First-principles data

formula & symmetry & case & functional & result \\
\hline
NaBa$_{2}$RuO$_{6}$ & Fm$\bar{3}$m, No. 225 & - & GGA-PBEsol & wavenumber of the lowest-lying optical phonon at the Brillouin zone centre (negative if imaginary) -59.58 cm-1 \\
InGa$_{6}$P$_{2}$As$_{5}$ & Cm, No. 8 & neutral Ga vacancy (site 1 of 6), 28-atom supercell, referenced to the pure elements & r²SCAN & defect formation enthalpy ΔH$_{f}$ 3.94 eV \\